DFT results

Compound	Space group	System	Theory	Remark	Result
cubic cerium(IV) oxide	-	W interstitial	DD-RSH-CAM	this charge state isn't settled	nearest-neighbor W-O distance (charge state +6) 1.81 Å; nearest-neighbor W-O distance (charge state +5) 1.90 Å; nearest-neighbor W-O distance (charge state +4) 2.12 Å; nearest-neighbor W-O distance (charge state +3) 2.17 Å; nearest-neighbor W-O distance (charge state +2) 2.20 Å
ordered Hf0.5Zr0.5O2	P2_1	W substituting for Hf, ordered alloy	HSE06	-	nearest-neighbor W-O distance (charge state +2) 1.81 Å; off-center displacement of W (charge state +2) 0.03 Å; nearest-neighbor W-O distance (charge state +1) 1.93 Å; off-center displacement of W (charge state +1) 0.03 Å; nearest-neighbor W-O distance (charge state 0) 2.04 Å; off-center displacement of W (charge state 0) 0.05 Å